Calculated properties

Crystal & Symmetry & Case & Theory & Remark & Result \\
\hline
reaction Ir(C2H4)2(acac)* → Ir(CH3C(O)CC(CH3)O)(C2H4)2* + H* on Ir(211) precovered with 6.6 CH3 per nm² & - & 1.82 nm² cell, acac: acetylacetonate & RPBE//rev-vdW-DF2 & the barrier may be far too high, as the path may not begin at the reactant's lowest pose; DFT didn't follow the whole path & energy of the transition state relative to the gas-phase reactant 4.56 eV \\
Si$_{3}$H$_{8}$* → SiH$_{3}$SiHSiH$_{3}$* + H* on Br-precovered, Si-terminated NbSi$_{2}$(10-12) (6.5 Br/nm²) & - & simulation cell of 1.53 nm² in the surface plane & r²SCAN+rVV10//rev-vdW-DF2 & the same calculation in rev-vdW-DF2 missed its lab check on clean surfaces' barriers; the surface itself rearranges; the layer rearranges into a higher form than its reference, and a lower one may exist; the barrier may be far too high, as the top wasn't joined to the reactant; getting through the layer probably has a higher barrier; no saddle, as the path falls straight to the products & energy of the proposed path's top relative to the gas-phase reactant 0.71 eV \\
formation of Al(CH$_{3}$)$_{2}$* and Cl* from Al(CH$_{3}$)$_{2}$Cl* on the Al/Rh-terminated RhAl(110) slab with F preadsorbed at an areal density of 11.9 nm⁻² & - & simulation cell of 1.01 nm² in the surface plane & rev-vdW-DF2 & the layer has a lower arrangement that the search missed; the surface itself rearranges; may include a further rebuilding of the surface & Al-Cl distance in the transition state (breaking bond) 2.82 Å; magnitude of the transition state's imaginary frequency (rigid slab) 94 cm-1; net Bader charge on the adsorbate in the transition state 0.33 e; zero-point correction to the forward barrier -0.04 eV \\
OH-terminated α-quartz SiO$_{2}$(0001) (9.7 geminal silanols/nm²) & - & etch step (*O)SiF3 + HF(g) + HF(g) → *OH + HF(g) + SiF4(g) (HF breaking the last Si-O back bond, with a second HF as the proton's relay; once the site has reacted with 1 HF), lateral cell area of 1.44 nm² & rev-vdW-DF2//r²SCAN+rVV10 & not checked against measurements & co-adsorption energy of both molecules before reaction (negative if bound) -1.01 eV \\
grain-boundary diffusion of Ti along the (11-23)[1-100] symmetric tilt boundary of hcp Ru & - & - & DFT (r2SCAN) & this method missed its lab check & segregation energy from its most stable site in bulk Ru (negative if bound) -0.82 eV \\
cubic BN (F-43m) doped with Si on 6.25% of the B sites (5.3×10²¹ cm⁻³) & - & neutral dopants arranged periodically, fixed undoped r2SCAN cell, without spin-orbit interaction & TASK on r²SCAN geometries & not checked against measurements & shift of the valence band edge on doping (aligned at the host's cores) -0.203 eV; spectral weight kept by the valence band edge 99 %; share of the valence band edge on Si 1.3 %; shift of the conduction band edge on doping (aligned at the host's cores) -0.588 eV; spectral weight kept by the conduction band edge 98 %; share of the conduction band edge on Si 14 % \\
initially bare Al(111), then modified (added Cl: 3.6 per nm²) & - & recoil ejection of AlCl from the surface, kick along the outward normal to the group fragment of 1 Al and 1 Cl as a whole with ligands that it shared with its neighbours, which has 8 Al-Al and 1 Cl-Al bonds to the surface and whose Al lies 3.55 Å below the highest atom, 0.83 nm² cell at 0 K & r²SCAN+rVV10 on r²SCAN geometries & the same calculation in r2SCAN missed its lab check on differences between elements' cohesive energies & frozen-atom removal energy (to take neutral fragment of 1 Al and 1 Cl far away with every atom frozen) 3.87 eV \\
o-HfO$_{2}$ (Pca21) with 6.25 cation % La filled layer by layer into adjacent cation planes stacked along [001] and compensating vacancies at 1.56% of the O positions & - & cell and ions relaxed to zero stress, Hf$_{30}$La$_{2}$O$_{63}$ cell, single-domain state, 1 along the long axis, 3 along P measured from the fluorite phase & hybrid DFT (HSE06) & not checked against measurements & piezoelectric constant d33 -2.2 pm/V; piezoelectric constant d31 -4.5 pm/V; piezoelectric constant d32 -1.6 pm/V; piezoelectric constant d15 -4.0 pm/V; piezoelectric constant d24 5.7 pm/V; piezoelectric constant d33,f of a clamped film (along c) -3.84 pm/V \\
monoclinic HfO2 & P21/c & Si on Hf's site next to Si on Hf's site, net spin 1 μB at charge +1 and 0 μB at charge 0 & hybrid DFT (HSE06) & from an extrapolated curve; such values missed their lab check & relaxation energy (charge +1, from the geometry of charge 0) 1.26 eV; Huang Rhys factor (charge +1, from the geometry of charge 0) 38 \\
beta-Ga$_{2}$O$_{3}$ & C2/m & Li$_{Ga}$–Fe$_{Ga}$ complex, charge 0, spin 5/2, on the Ga site with 4 O at a mean 1.84 Å and the Ga site with 6 O at a mean 2.00 Å, about C1 symmetry, nucleus: Ga with 6 O at 1.92 to 2.09 Å, 5.61 Å from the atom with the most spin & hybrid DFT (HSE06) & the isotropic part lacks core polarization & isotropic ⁶⁹Ga hyperfine coupling a -12.4 MHz; axial ⁶⁹Ga hyperfine coupling b (A∥ = a + 2b) -0.17 MHz \\
first transition state of Zr-O bond breaking in the aqueous etching of ZrO$_{2}$ by HF (modeled with the Zr(OH)$_{3}$-OZr(OH)$_{3}$ cluster) & - & 1 further explicit water, etchant at 1 mol/L, a path on which the metal first binds the new group; at this point: Zr-F forms and H transfer & B3LYP-D4/C-PCM & - & Zr-O distance (bond to the leaving group) 1.966 Å; magnitude of the imaginary frequency 82 cm-1; Zr-F distance (forming bond) 3.061 Å; angle between the forming bond and the bond to the leaving group 83 degrees \\
gas-phase dissociation MnCp(CO)(CNMe) → Mn(CO)(CNMe) + Cp & - & CNMe: methyl isocyanide & r²SCAN-D4//ωB97X-D3(BJ) & not checked against measurements; a ground state's spin is unsure & bond dissociation energy at 0 K 3.46 eV \\
extra manganese atom in fluorosilicate glass (SiOF) with F content of 7% & - & charge q = +1, average of all cells & r²SCAN+rVV10 on r²SCAN geometries & not checked against measurements; the glass is a bond-switching model & barrier to migrate 10 Å from its lowest site 0.77 eV \\
amorphous In-Ga-Zn oxide (In:Ga:Zn = 3:1:1) & - & Ga atom (bonded to 5 O; 3.49 Å from the defect) at an O vacancy with one H 3.6 Å away (charge -1; as H on metal; the missing O was bonded to 2 In and 1 Zn; the metals nearest to the vacant site are In at 1.6 Å, In at 2.1 Å, In at 2.2 Å, Zn at 2.6 Å and Zn at 3.1 Å) & DFT (r2SCAN) & such values missed their lab check; a learned potential made the glass; it may ionize in a larger cell; metals trap two of the electrons, and in HSE06 such forms are almost never as stable as charge +1; the sign means little, as η is near 1 & quadrupole coupling C_Q of ⁷¹Ga 22.5 MHz; field-gradient asymmetry η 0.95 \\
amorphous phase of In-Ga-Zn-O with 1:1:4 cation stoichiometry & - & Zn atom (with a share of the trapped electrons; neighbours O at 1.96 and 1.97 Å; nearest metal Zn at 2.42 Å; 1.66 Å from the defect) at an O vacancy with one H 4.2 Å away (charge -1; as H on metal; the missing O was bonded to 4 Zn; the metals nearest to the vacant site are Zn at 1.5 Å, Zn at 1.7 Å, In at 2.1 Å, Zn at 2.7 Å and Zn at 3.3 Å) & DFT (r2SCAN) & a learned potential made the glass; it may ionize in a larger cell; metals trap two of the electrons, and in HSE06 such forms are almost never as stable as charge +1 & gain of s electrons in the atom's sphere (relative to the same atom without the defect) 0.16 \\
2H-WS2 (P63/mmc) with Sb on 6.25% of the S sites (2.3×10²¹ cm⁻³) & - & bulk layered crystal, periodic array of neutral dopants, at the undoped r2SCAN+rVV10 lattice, no spin-orbit coupling & HSE06 on r²SCAN+rVV10 geometries & not checked against measurements & theoretical band gap of the undoped host 1.576 eV \\
amorphous Ga-Zn oxide (Ga:Zn = 1:2) & - & O atom (bonded to 1 Ga and 2 Zn; 3.50 Å from the defect) at an O vacancy holding one H (charge -1; as H on metal; the missing O was bonded to 3 Ga; nearest metals Ga at 1.5 Å, Ga at 1.9 Å, Ga at 2.0 Å, Zn at 2.5 Å and Zn at 3.4 Å) & DFT (r2SCAN) & not checked against measurements; a learned potential made the glass; it may ionize in a larger cell; metals trap two of the electrons, and in HSE06 such forms are almost never as stable as charge +1; without the cell's charged background, about 0.2 eV higher per unit of positive charge; with the core hole its sign may differ & initial-state O 1s binding-energy shift (relative to its element's mean in the defect-free film) -0.21 eV; initial-state O 1s binding-energy shift (relative to the same atom without the defect) -0.09 eV \\
cubic BN (F-43m) doped with Ge on 1.56% of the B sites (1.3×10²¹ cm⁻³) & - & ordered array of charge-neutral dopants, undoped r2SCAN cell parameters, dopant point group -43m & DFT (r2SCAN) & not checked against measurements & mean nearest-neighbor distance of Ge 1.757 Å; displacement of Ge from the lattice site 0.00 Å; mean nearest-neighbor distance of the replaced atom in the undoped host 1.563 Å \\
wurtzite AlN & P6$_{3}$mc & O$_{N}$–Mg$_{Al}$ complex, charge +1, spin 1/2, about Cs symmetry, nucleus: Mg with 3 N at 1.98 to 2.21 Å and 1 O at 2.02 Å, part of the defect, 2.21 Å from the atom with the most spin & hybrid DFT (HSE06) & the isotropic part lacks core polarization & principal ²⁵Mg hyperfine value (smallest in size) 6.32 MHz; principal ²⁵Mg hyperfine value (middle in size) 12.4 MHz; principal ²⁵Mg hyperfine value (largest in size) 12.5 MHz \\
gas-phase formation of GeH(CH$_{2}$CH$_{3}$)$_{3}$ and ZnH(C$_{2}$H$_{5}$) from GeH$_{2}$(CH$_{2}$CH$_{3}$)$_{2}$ and Zn(C$_{2}$H$_{5}$)$_{2}$ via ligand exchange & - & - & PW6B95-D3(BJ)//ωB97X-D3(BJ) & not checked against measurements & reaction enthalpy at 298 K -12.1 kJ/mol \\
alpha-Al$_{2}$O$_{3}$ & - & point defect Fe$_{i}$, neutral defect with 2 unpaired electrons, concentration 1 × 10²⁰ cm⁻³ & r²SCAN + T-matrix and Boltzmann transport & this method missed its lab check; leaves out scattering by the defect's spin or reorientation; may not be converged in the phonon mesh & lattice thermal conductivity at 300 K (perpendicular to c) 25.2 W/(m K); lattice thermal conductivity at 300 K (along c) 27.7 W/(m K) \\
c-Si & - & vanadium interstitial adjacent to a substitutional Au dopant, spin-1/2 center with charge +1 and roughly C_2v symmetry & hybrid DFT (HSE06) & the ground state is unsure; may be spin-contaminated & net spin on all the Au atoms -0.28 electrons; net spin on all the Si atoms -0.96 electrons; net spin on all the V atoms 2.25 electrons \\
O vacancy with one H inside, in amorphous InHfO (cation ratio In:Hf = 5:1) & - & - & DD-PBE0 & a learned potential made the glass; not checked against measurements; in r2SCAN it would probably ionise first at some sites & standard deviation over sites of the lowest single-hop barrier (charge +1, from H on metal to a hydroxyl) 0.33 eV; standard deviation over sites of the lowest single-hop barrier (charge +1, H moves among the metals) 0.43 eV \\
thermal ALD of Ni on Ni(111) from Ni(CH2CHCH2)Cp, then H2 & - & doses: 10 Pa for 2 s then 100 Pa for 10 s, with 5 s purges & a mean-field microkinetic model on RPBE//rev-vdW-DF2 (worse than guessing on published processes) & this model missed its lab check; the model has no sink for the precursor's carbon, so any that stays limits growth; no growth of Ni; that may be false, as this functional puts deposition too far uphill & net Ni growth per cycle (100 °C) 0.00 atoms/nm²; net Ni growth per cycle (200 °C) 0.00 atoms/nm²; net Ni growth per cycle (300 °C) 0.00 atoms/nm²; net Ni growth per cycle (400 °C) 0.00 atoms/nm² \\